Within HSE, the Σ33 (225)[1-10] symmetric tilt grain boundary in diamond-cubic Si (remark: from thin grains and few k-points, so it can be tenths of an eV off) is found to have a calculated Eg of 1.23 eV, a highest occupied level minus bulk valence band maximum of -0.07 eV and a lowest unoccupied level measured from the bulk CBM of 0.03 eV. Within HSE06 on r2SCAN geometries, C (Fd-3m) (shear plane (001), shear direction [100], remaining stresses zero) (remark: past the first instability in r2SCAN; on a coarse k-mesh that may miss the band edges) is found to have an Eg at the highest stress reached with r2SCAN of 0.00 eV. Within r²SCAN, cleavage along a (10-10) plane decorated with N interstitials in AlN (P63mc) (structure: wurtzite, N sheet density: 1.62 nm⁻² (1 per 4 primitive 2D cells), cell charge: 0, atomic plane spacing at the cut: 1.79 Å, outermost atoms: Al and N on each face) (remark: on a k-mesh that may miss the band edges) is found to have a calculated bandgap after rigid cleavage with the two halves far apart of 1.02 eV. Ga2O3 (C2/m) (beta gallium oxide type, a longest, b shortest, beta = 104 deg, stretched along [101] with all other strains free to relax) was studied in r²SCAN (remark: on a coarse k-mesh that may miss the band edges), where its Eg at the highest stress reached with r2SCAN equals 2.42 eV. An ordered alloy with Si on 1 of 2 Ge sites in Ge (Fd-3m) (neutral GeSi cell of symmetry F-43m, in tension along [111], other stresses relaxed) was studied in r²SCAN (remark: on a coarse k-mesh that may miss the band edges), where its band gap at the r2SCAN peak stress (highest occupied to lowest unoccupied level, zero if the solute adds carriers) equals 0.00 eV. GaN (P63mc) (B4 structure, fully relaxed (pure) shear in the (11-20)[0001] system) was studied in HSE06 on r2SCAN geometries (remark: past the first instability in r2SCAN; on a coarse k-mesh that may miss the band edges), where its Eg at the highest stress reached with r2SCAN equals 1.29 eV. the Σ59 (553)[1-10] symmetric tilt grain boundary in rock-salt MgO was studied in GGA-PBEsol (remark: from thin grains and few k-points, so it can be tenths of an eV off; the two grains' band edges are offset, which narrows the gap), where its calculated Eg equals 2.50 eV. InP (F-43m) (tensile loading in the [211] direction, uniaxial stress state) was studied in r²SCAN (remark: on a coarse k-mesh that may miss the band edges), where its Eg at the highest stress reached with r2SCAN equals 0.00 eV. CdTe (F-43m) (in tension along [111], other stresses relaxed) was studied in r²SCAN (remark: on a coarse k-mesh that may miss the band edges), where its Eg at the highest stress reached with r2SCAN equals 0.51 eV. A freestanding NW (wire axis ∥ [110], D = 0.58 nm) of MoSi2 (I4/mmm) (9 atoms per unit cell, composition Mo3Si6) was studied in RPBE on rescaled r2SCAN geometries (remark: partly reconstructed from the ideal cut), where its calculated Eg equals 0.23 eV. BaF2 (Fm-3m) (fluorite-type structure) was studied in r²SCAN (remark: on a k-mesh that may miss the band edges), where its calculated Eg equals 7.41 eV. As measured, it has a band gap of 11.0 eV (cubic fluorite). Cleavage on the (311) plane of CaF2 (Fm-3m) (fluorite-type structure, a corrugated cut whose sides interlock by 0.82 Å, with F outermost on both sides) was studied in r²SCAN (remark: this cut was chosen for its relaxed work, and a flat one may break fewer bonds; on a k-mesh that may miss the band edges), where its calculated band gap at a rigid opening of 1.05 Å equals 6.22 eV, its calculated band gap at a rigid opening of 1.4 Å equals 5.84 eV, its calculated band gap at a rigid opening of 1.9 Å equals 5.60 eV, its calculated band gap at a rigid opening of 2.6 Å equals 5.59 eV and its calculated band gap at a rigid opening of 3.6 Å equals 5.74 eV.